DFT results

Task: estimate the HSE06 result for cubic YAu2Tl [Fm-3m].
Answer: density of states within about 0.2 eV of the Fermi level 0.345 states/eV per atom, mean Fermi velocity 10.01 10⁵ m/s, shear modulus (Hill average) 19.96 GPa, Young's modulus (Hill average) 55.46 GPa, elastic constant C11 95.52 GPa and elastic constant C12 77.93 GPa

Task: estimate the vdW-DF3-opt1 result for monoclinic Zn5Ge [C2/m] (keeping the Pd5Ge lattice).
Answer: theoretical band gap 0.00 eV

Task: estimate the r²SCAN+D3(BJ)-ATM result for trigonal CaTlO6I [P312] (keeping the BaTlO6I lattice).
Answer: lowest optical phonon at the zone centre (negative if imaginary) 18.09 cm⁻¹, mean electronic relative permittivity 3.524 and long-wavelength refractive index (mean over directions) 1.877

Task: estimate the r2SCAN result for cubic ErMnCo4 [F-43m].
Answer: volume 13.7 Å³/atom

Q: What does LAK give for cubic Hf4BN3 [Pm-3m]?
A: The density of states within about 0.2 eV of the Fermi level is 0.249 states/eV per atom.

Q: What does HISS give for monoclinic VP4 [C2/c]?
A: The lowest optical phonon at the zone centre (negative if imaginary) is -125.6 cm⁻¹.

Q: What does LDA give for monoclinic Si7C [Cm]?
A: The energy of formation is 0.21 eV/atom.

Task: estimate the HISS result for Pd3Ge [Pm-3m].
Answer: theoretical band gap 0.00 eV